Computed values

We ran scalar-relativistic r2SCAN on a free pair of neutral sodium and iron atoms (most stable electronic state found within the spin-unrestricted approach) and found that its expectation value of S² (0.15 Å apart) is 0.78, its expectation value of S² (0.2 Å apart) is 0.77, its expectation value of S² (0.25 Å apart) is 0.75, its expectation value of S² (0.3 Å apart) is 0.75, its expectation value of S² (0.35 Å apart) is 0.78 and its expectation value of S² (0.4 Å apart) is 0.78.
We ran scalar-relativistic r2SCAN on an isolated pair of neutral He and Ti atoms (lowest electronic state found, spin-unrestricted) and found that its expectation value of S² (1.2 Å apart) is 6.00, its expectation value of S² (1.3 Å apart) is 6.00, its expectation value of S² (1.4 Å apart) is 6.00, its expectation value of S² (1.5 Å apart) is 6.00, its expectation value of S² (1.6 Å apart) is 6.00 and its expectation value of S² (1.8 Å apart) is 6.00.
We ran scalar-relativistic r2SCAN on a free pair of neutral zinc and tungsten atoms (most stable electronic state found within the spin-unrestricted approach) and found that its expectation value of S² (0.8 Å apart) is 2.02, its expectation value of S² (0.9 Å apart) is 2.02, its expectation value of S² (1 Å apart) is 2.02, its expectation value of S² (1.1 Å apart) is 2.10, its expectation value of S² (1.2 Å apart) is 2.13 and its expectation value of S² (1.3 Å apart) is 6.04.
When an isolated pair of neutral He and S atoms (lowest electronic state found, spin-unrestricted) is calculated with scalar-relativistic r2SCAN, the expectation value of S² (0.25 Å apart) is 0.00, the expectation value of S² (0.3 Å apart) is 0.00, the expectation value of S² (0.35 Å apart) is 0.00, the expectation value of S² (0.4 Å apart) is 0.00, the expectation value of S² (0.45 Å apart) is 0.00 and the expectation value of S² (0.5 Å apart) is 0.00.
We ran scalar-relativistic r2SCAN on a free pair of neutral magnesium and platinum atoms (most stable electronic state found within the spin-unrestricted approach) and found that its expectation value of S² (0.6 Å apart) is 2.05, its expectation value of S² (0.7 Å apart) is 2.02, its expectation value of S² (0.8 Å apart) is 2.03, its expectation value of S² (0.9 Å apart) is 2.01, its expectation value of S² (1 Å apart) is 2.01 and its expectation value of S² (1.1 Å apart) is 2.01.
We ran scalar-relativistic r2SCAN on a free pair of neutral hydrogen and chromium atoms (most stable electronic state found within the spin-unrestricted approach) and found that its expectation value of S² (1.2 Å apart) is 8.78 and its expectation value of S² (1.3 Å apart) is 8.78.
We ran scalar-relativistic r2SCAN on an isolated pair of neutral Fe and Ga atoms (lowest electronic state found, spin-unrestricted) and found that its expectation value of S² (0.6 Å apart) is 0.76, its expectation value of S² (0.7 Å apart) is 0.76, its expectation value of S² (0.8 Å apart) is 0.77, its expectation value of S² (0.9 Å apart) is 0.81, its expectation value of S² (1 Å apart) is 0.77 and its expectation value of S² (1.1 Å apart) is 0.76.
We ran scalar-relativistic r2SCAN on an isolated pair of neutral P and Lu atoms (lowest electronic state found, spin-unrestricted) and found that its expectation value of S² (1.2 Å apart) is 2.01, its expectation value of S² (1.3 Å apart) is 0.00, its expectation value of S² (1.4 Å apart) is 0.33, its expectation value of S² (1.5 Å apart) is 0.66, its expectation value of S² (1.6 Å apart) is 0.60 and its expectation value of S² (1.8 Å apart) is 0.07.
When a free pair of neutral beryllium and vanadium atoms (most stable electronic state found within the spin-unrestricted approach) is calculated with scalar-relativistic r2SCAN, the expectation value of S² (0.07 Å apart) is 3.75, the expectation value of S² (0.1 Å apart) is 3.75, the expectation value of S² (0.125 Å apart) is 3.75, the expectation value of S² (0.15 Å apart) is 3.75, the expectation value of S² (0.2 Å apart) is 1.39 and the expectation value of S² (0.25 Å apart) is 0.75.
We ran scalar-relativistic r2SCAN on a free pair of neutral aluminum and calcium atoms (most stable electronic state found within the spin-unrestricted approach) and found that its expectation value of S² (0.15 Å apart) is 3.75, its expectation value of S² (0.2 Å apart) is 0.75, its expectation value of S² (0.25 Å apart) is 0.75, its expectation value of S² (0.3 Å apart) is 0.75, its expectation value of S² (0.35 Å apart) is 0.75 and its expectation value of S² (0.4 Å apart) is 0.75.
When a free pair of neutral tin and tungsten atoms (most stable electronic state found within the spin-unrestricted approach) is calculated with scalar-relativistic r2SCAN, the expectation value of S² (0.9 Å apart) is 0.00, the expectation value of S² (1 Å apart) is 0.00, the expectation value of S² (1.1 Å apart) is 0.00, the expectation value of S² (1.2 Å apart) is 2.02, the expectation value of S² (1.3 Å apart) is 2.03 and the expectation value of S² (1.4 Å apart) is 2.02.
When a free pair of neutral phosphorus and zirconium atoms (most stable electronic state found within the spin-unrestricted approach) is calculated with scalar-relativistic r2SCAN, the expectation value of S² (0.5 Å apart) is 0.75, the expectation value of S² (0.6 Å apart) is 0.75, the expectation value of S² (0.7 Å apart) is 0.75, the expectation value of S² (0.8 Å apart) is 0.75, the expectation value of S² (0.9 Å apart) is 0.75 and the expectation value of S² (1 Å apart) is 3.75.
When a free pair of neutral hydrogen and iron atoms (most stable electronic state found within the spin-unrestricted approach) is calculated with scalar-relativistic r2SCAN, the expectation value of S² (0.05 Å apart) is 3.75, the expectation value of S² (0.07 Å apart) is 3.75, the expectation value of S² (0.1 Å apart) is 3.75, the expectation value of S² (0.125 Å apart) is 3.75, the expectation value of S² (0.15 Å apart) is 3.75 and the expectation value of S² (0.2 Å apart) is 3.75.
When a free pair of neutral silicon and lanthanum atoms (most stable electronic state found within the spin-unrestricted approach) is calculated with scalar-relativistic r2SCAN, the expectation value of S² (0.6 Å apart) is 0.76, the expectation value of S² (0.7 Å apart) is 3.76, the expectation value of S² (0.8 Å apart) is 3.76, the expectation value of S² (0.9 Å apart) is 3.77, the expectation value of S² (1 Å apart) is 3.77 and the expectation value of S² (1.1 Å apart) is 0.76.
When a free pair of neutral scandium and mercury atoms (most stable electronic state found within the spin-unrestricted approach) is calculated with scalar-relativistic r2SCAN, the expectation value of S² (1.3 Å apart) is 3.76, the expectation value of S² (1.4 Å apart) is 3.76, the expectation value of S² (1.5 Å apart) is 3.76, the expectation value of S² (1.6 Å apart) is 3.76, the expectation value of S² (1.8 Å apart) is 3.76 and the expectation value of S² (2 Å apart) is 3.76.
We ran scalar-relativistic r2SCAN on a free pair of neutral iron and barium atoms (most stable electronic state found within the spin-unrestricted approach) and found that its expectation value of S² (0.7 Å apart) is 0.00, its expectation value of S² (0.8 Å apart) is 0.00, its expectation value of S² (0.9 Å apart) is 0.00, its expectation value of S² (1 Å apart) is 0.00, its expectation value of S² (1.1 Å apart) is 0.00 and its expectation value of S² (1.2 Å apart) is 0.00.
When an isolated pair of neutral Ti and Cu atoms (lowest electronic state found, spin-unrestricted) is calculated with scalar-relativistic r2SCAN, the expectation value of S² (0.2 Å apart) is 3.76, the expectation value of S² (0.25 Å apart) is 3.76, the expectation value of S² (0.3 Å apart) is 3.76, the expectation value of S² (0.35 Å apart) is 0.76, the expectation value of S² (0.4 Å apart) is 0.76 and the expectation value of S² (0.45 Å apart) is 0.77.
We ran scalar-relativistic r2SCAN on a free pair of neutral arsenic and palladium atoms (most stable electronic state found within the spin-unrestricted approach) and found that its expectation value of S² (0.7 Å apart) is 0.76, its expectation value of S² (0.8 Å apart) is 0.76, its expectation value of S² (0.9 Å apart) is 0.75, its expectation value of S² (1 Å apart) is 3.76, its expectation value of S² (1.1 Å apart) is 3.76 and its expectation value of S² (1.2 Å apart) is 3.76.
We ran scalar-relativistic r2SCAN on a free pair of neutral sulfur and cobalt atoms (most stable electronic state found within the spin-unrestricted approach) and found that its expectation value of S² (0.5 Å apart) is 0.75, its expectation value of S² (0.6 Å apart) is 0.76, its expectation value of S² (0.7 Å apart) is 0.76, its expectation value of S² (0.8 Å apart) is 0.76, its expectation value of S² (0.9 Å apart) is 0.76 and its expectation value of S² (1 Å apart) is 3.76.
We ran scalar-relativistic r2SCAN on a free pair of neutral silver and tungsten atoms (most stable electronic state found within the spin-unrestricted approach) and found that its expectation value of S² (0.4 Å apart) is 1.78, its expectation value of S² (0.45 Å apart) is 3.76, its expectation value of S² (0.5 Å apart) is 3.76, its expectation value of S² (0.6 Å apart) is 8.76, its expectation value of S² (0.7 Å apart) is 4.08 and its expectation value of S² (0.8 Å apart) is 3.78.
When a free pair of neutral helium and scandium atoms (most stable electronic state found within the spin-unrestricted approach) is calculated with scalar-relativistic r2SCAN, the expectation value of S² (0.05 Å apart) is 8.75, the expectation value of S² (0.07 Å apart) is 8.75, the expectation value of S² (0.1 Å apart) is 8.75, the expectation value of S² (0.125 Å apart) is 8.75, the expectation value of S² (0.15 Å apart) is 3.75 and the expectation value of S² (0.2 Å apart) is 3.75.
When a free pair of neutral chlorine and platinum atoms (most stable electronic state found within the spin-unrestricted approach) is calculated with scalar-relativistic r2SCAN, the expectation value of S² (0.7 Å apart) is 0.75, the expectation value of S² (0.8 Å apart) is 0.75, the expectation value of S² (0.9 Å apart) is 0.76, the expectation value of S² (1 Å apart) is 0.75, the expectation value of S² (1.1 Å apart) is 0.76 and the expectation value of S² (1.2 Å apart) is 0.76.
We ran scalar-relativistic r2SCAN on a free pair of neutral iodine and gold atoms (most stable electronic state found within the spin-unrestricted approach) and found that its expectation value of S² (0.4 Å apart) is 2.01, its expectation value of S² (0.45 Å apart) is 2.00, its expectation value of S² (0.5 Å apart) is 2.01, its expectation value of S² (0.6 Å apart) is 6.01, its expectation value of S² (0.7 Å apart) is 1.01 and its expectation value of S² (0.8 Å apart) is 2.01.
When a free pair of neutral phosphorus and xenon atoms (most stable electronic state found within the spin-unrestricted approach) is calculated with scalar-relativistic r2SCAN, the expectation value of S² (0.6 Å apart) is 3.76, the expectation value of S² (0.7 Å apart) is 3.76, the expectation value of S² (0.8 Å apart) is 3.76, the expectation value of S² (0.9 Å apart) is 3.76, the expectation value of S² (1 Å apart) is 0.77 and the expectation value of S² (1.1 Å apart) is 0.76.
When an isolated pair of neutral O and Ba atoms (lowest electronic state found, spin-unrestricted) is calculated with scalar-relativistic r2SCAN, the expectation value of S² (0.5 Å apart) is 2.02, the expectation value of S² (0.6 Å apart) is 0.00, the expectation value of S² (0.7 Å apart) is 0.00, the expectation value of S² (0.8 Å apart) is 0.00, the expectation value of S² (0.9 Å apart) is 0.00 and the expectation value of S² (1 Å apart) is 0.00.
When a free pair of neutral beryllium and bismuth atoms (most stable electronic state found within the spin-unrestricted approach) is calculated with scalar-relativistic r2SCAN, the expectation value of S² (1 Å apart) is 0.77, the expectation value of S² (1.1 Å apart) is 0.77, the expectation value of S² (1.2 Å apart) is 0.77, the expectation value of S² (1.3 Å apart) is 0.77, the expectation value of S² (1.4 Å apart) is 0.77 and the expectation value of S² (1.5 Å apart) is 0.76.
When a free pair of neutral iron and technetium atoms (most stable electronic state found within the spin-unrestricted approach) is calculated with scalar-relativistic r2SCAN, the expectation value of S² (0.6 Å apart) is 4.06, the expectation value of S² (0.7 Å apart) is 3.79, the expectation value of S² (0.8 Å apart) is 3.82, the expectation value of S² (0.9 Å apart) is 3.78, the expectation value of S² (1 Å apart) is 3.77 and the expectation value of S² (1.1 Å apart) is 3.82.
When a free pair of neutral niobium and lutetium atoms (most stable electronic state found within the spin-unrestricted approach) is calculated with scalar-relativistic r2SCAN, the expectation value of S² (0.8 Å apart) is 0.00, the expectation value of S² (0.9 Å apart) is 2.01, the expectation value of S² (1 Å apart) is 2.01, the expectation value of S² (1.1 Å apart) is 2.01, the expectation value of S² (1.2 Å apart) is 2.01 and the expectation value of S² (1.3 Å apart) is 2.01.
When a free pair of neutral barium and platinum atoms (most stable electronic state found within the spin-unrestricted approach) is calculated with scalar-relativistic r2SCAN, the expectation value of S² (1.5 Å apart) is 0.00, the expectation value of S² (1.6 Å apart) is 0.00, the expectation value of S² (1.8 Å apart) is 0.00, the expectation value of S² (2 Å apart) is 0.00 and the expectation value of S² (2.2 Å apart) is 0.00.
We ran scalar-relativistic r2SCAN on a free pair of neutral aluminum and ruthenium atoms (most stable electronic state found within the spin-unrestricted approach) and found that its expectation value of S² (0.2 Å apart) is 3.75, its expectation value of S² (0.25 Å apart) is 3.75, its expectation value of S² (0.3 Å apart) is 3.75, its expectation value of S² (0.35 Å apart) is 3.75, its expectation value of S² (0.4 Å apart) is 0.75 and its expectation value of S² (0.45 Å apart) is 0.76.
When a free pair of neutral oxygen and vanadium atoms (most stable electronic state found within the spin-unrestricted approach) is calculated with scalar-relativistic r2SCAN, the expectation value of S² (0.125 Å apart) is 0.75, the expectation value of S² (0.15 Å apart) is 0.75, the expectation value of S² (0.2 Å apart) is 0.75, the expectation value of S² (0.25 Å apart) is 0.75, the expectation value of S² (0.3 Å apart) is 0.75 and the expectation value of S² (0.35 Å apart) is 0.75.
We ran scalar-relativistic r2SCAN on an isolated pair of neutral Be and Kr atoms (lowest electronic state found, spin-unrestricted) and found that its expectation value of S² (0.1 Å apart) is 2.01, its expectation value of S² (0.125 Å apart) is 2.01, its expectation value of S² (0.15 Å apart) is 2.01, its expectation value of S² (0.2 Å apart) is 2.01, its expectation value of S² (0.25 Å apart) is 2.01 and its expectation value of S² (0.3 Å apart) is 2.02.